Q: What does r2SCAN+rVV10 give for Gd2W4O15 (P21/c)?
A: The G-modulus is 29 GPa and the Young's modulus is 72 GPa.

Q: What does r2SCAN meta-GGA give for triclinic Na<sub>13</sub>Nb<sub>4</sub>O<sub>17</sub> (P-1, #2) (element: O)?
A: The surface oxygen vacancy formation energy is 3.64 eV.

Q: What does r2SCAN+rVV10 give for trigonal Na<sub>2</sub>Zn<sub>2</sub>Al<sub>7</sub>P<sub>9</sub> (P3m1, #156)?
A: The ΔH<sub>f</sub> is -0.65 eV per atom.

Task: estimate the r2SCAN meta-GGA result for hexagonal Sr<sub>2</sub>Th<sub>3</sub>Ge<sub>3</sub>C (P6<sub>3</sub>/mcm, #193) (remark: with spin-orbit coupling).
Answer: energy relative to the most stable decomposition products 42 meV atom⁻¹

Task: estimate the r2SCAN meta-GGA result for scheelite-type strontium molybdate(VI) (I4<sub>1</sub>/a, #88).
Answer: r2SCAN electronic dielectric constant 3.46

Q: What does r2SCAN meta-GGA give for trigonal Co<sub>18</sub>Au<sub>20</sub>Ge<sub>3</sub> (0001) (P-3, #147) (slab: large)?
A: The r2SCAN-calculated carbon adsorption energy ΔE_C is 4.08 eV, the energy of adsorption of CH<sub>3</sub> (r²SCAN meta-GGA) is 0.77 eV and the r2SCAN adsorption energy of C relative to that of CH<sub>3</sub> is 3.30 eV.

Task: estimate the HSE06 hybrid DFT result for K3NaRu2O8 (C2/c).
Answer: calculated band-gap energy 2.59 eV

Task: estimate the r2SCAN+U result for interstitial O in rhombohedral Sr<sub>3</sub>Fe<sub>2</sub>O<sub>6</sub> (R-3c, #167).
Answer: binding energy E<sub>b</sub> of one inserted O atom -0.73 eV, volume change on inserting one O atom 12.5 Å^3 and net spin moment change of the simulation cell after inserting one oxygen atom 0.00 μB

Task: estimate the r2SCAN+rVV10 result for wolframite-type indium orthovanadate (010) (P2/c, #13) (differently terminated).
Answer: surface energy 0.91 J m-2

Task: estimate the r2SCAN meta-GGA result for rhombohedral ordered BTe<sub>0.5</sub>Se<sub>0.5</sub> (R3m, #160).
Answer: calculated band-gap energy 2.13 eV

Q: What does r2SCAN meta-GGA give for trigonal Hf<sub>3</sub>In<sub>2</sub>C<sub>2</sub> (P-3m1, #164)?
A: The ΔH<sub>f</sub> is -0.78 eV per atom.

Task: estimate the HSE06 hybrid DFT result for rhombohedral LaCuTe<sub>2</sub> (R-3m, #166).
Answer: calculated minimum direct energy gap 2.75 eV and calculated electronic band gap E<sub>g</sub> with SOC included 1.86 eV

Q: What does HSE06 with spin-orbit coupling give for trigonal B<sub>3</sub>Se<sub>2</sub>S (P-3m1, #164)?
A: The difference between the direct and fundamental band gaps (HSE06+SOC) is 1.00 eV and the HSE06 energy gap without minus with spin-orbit interaction is 0.03 eV.

Task: estimate the r2SCAN+rVV10 result for the (0001) surface of Rb4CdW2O6F6 (R-3m).
Answer: surface energy 0.18 J m-2

Task: estimate the r2SCAN meta-GGA result for Sc2Se3 (Fddd).
Answer: ΔH<sub>f</sub> -1.97 eV per atom

Q: What does r2SCAN meta-GGA give for a neutral Ag vacancy defect in orthorhombic RbAgCuTaS<sub>4</sub> (Ama2, #40) (silver chemical potential at its upper limit)?
A: The energy of formation is 1.06 eV.

Q: What does rev-vdW-DF2 give for Ge2TeI2 (R-3m)?
A: The ρ is 5.43 g/cc and the energy relative to the most stable decomposition products is 23 meV atom⁻¹.

Task: estimate the r2SCAN meta-GGA result for cubic Os<sub>3</sub>Si<sub>4</sub>P<sub>3</sub> (211) (Im-3m, #229) (remark: may be polar).
Answer: surface energy 1.68 J m-2

Q: What does r2SCAN meta-GGA give for CsBiO3 (R-3)?
A: The net magnetic moment μ is 0.00 μB/atom.

Q: What does r2SCAN meta-GGA give for triclinic Sr<sub>2</sub>B<sub>5</sub>O<sub>9</sub>(OH)·H<sub>2</sub>O (P1, #1)?
A: The bulk modulus is 73 GPa.

Q: What does r2SCAN meta-GGA give for orthorhombic TiTa<sub>2</sub>N<sub>5</sub> (Cmcm, #63) (remark: the magnetic order is undecided)?
A: The net magnetic moment μ is 0.08 μB/atom.

Task: estimate the r2SCAN+rVV10 result for orthorhombic Rb<sub>5</sub>Sc<sub>4</sub>O<sub>8</sub> (010) (Cmmm, #65).
Answer: work function 2.42 eV

Q: What does r2SCAN meta-GGA give for orthorhombic silver potassium carbonate (Ibca, #73)?
A: The G-modulus is 17 GPa and the Young's modulus is 45 GPa.

Task: estimate the HSE06+D3 result for rhombohedral LuGaS<sub>2</sub> (R-3m, #166).
Answer: calculated band-gap energy 1.63 eV

Q: What does r2SCAN meta-GGA give for trigonal HfAl<sub>4</sub>C<sub>4</sub> (0001) (P-3m1, #164) (remark: on the second side of (0001), C next to Al, H to Al and C)?
A: The ΔE‡_diss(CH<sub>4</sub>*, r²SCAN) is 1.36 eV, the energy barrier for dissociating gaseous CH<sub>4</sub> on the surface (r²SCAN) is 1.3 eV and the transition-state (TS) energy for CH<sub>4</sub> splitting at the r2SCAN level is 1.30 eV.

Task: estimate the DFT (PBEsol) result for cubic KCuTe (P2<sub>1</sub>3, #198).
Answer: net magnetic moment μ 0.00 μB/atom

Task: estimate the r2SCAN meta-GGA result for tetragonal Tl<sub>2</sub>MgO<sub>4</sub> (P4<sub>1</sub>22, #91).
Answer: atomic volume 13.7 Å^3/atom

Q: What does r2SCAN meta-GGA give for hexagonal Al<sub>2</sub>C (10-10) (P6<sub>3</sub>/mmc, #194)?
A: The work function is 3.28 eV.

Q: What does RPA, on RPBE's structures give for tetragonal ZrIrPt<sub>2</sub> (111) (P4/mmm, #123) (sites: 2)?
A: The adsorption energy of CO in the random phase approximation is -1.95 eV.

Q: What does r2SCAN meta-GGA give for a dilute Cu impurity in ScTaW₂C₄ (P6₃mc, #186)?
A: The solution energy of Cu is 3.33 eV, the enthalpy of dissolution per Cu atom at saturation is 3.33 eV, the V(cell with one Cu solute) − V(pristine cell) is -1.3 Å^3 and the solution enthalpy difference (at saturation minus from the element) is 0.00 eV.

Q: What does r2SCAN+rVV10 give for Lu2Y2C3 (C2)?
A: The ρ is 8.17 g/cc, the energy relative to the most stable decomposition products is 31 meV atom⁻¹ and the cohesive energy is 6.32 eV per atom.

Q: What does r2SCAN meta-GGA give for orthorhombic TiNbAl<sub>2</sub> (Cmmm, #65)?
A: The atomic volume is 16.4 Å^3/atom.